Q: What does DFT (PBEsol) give for the (100) surface of monoclinic Sn3AuSb (P21/c) (9.6-Å-thick slab)?
A: The surface energy γ is 0.35 J m⁻².

Task: estimate the HSE06 hybrid DFT result for the (110) surface of NaCaCoH6 (F-43m) (4.9 Å film).
Answer: surface energy γ 0.54 J m⁻²

Q: What does DFT (PBEsol) give for the (11-20) surface of AgCu3Al2 (P3m1) (6.9 Å film)?
A: The surface energy γ is 1.29 J m⁻².

Q: What does DFT (PBEsol) give for the (10-11) surface of rhombohedral Al4NiRh2 (R-3m) (14.1-Å-thick slab)?
A: The surface energy γ is 2.13 J m⁻².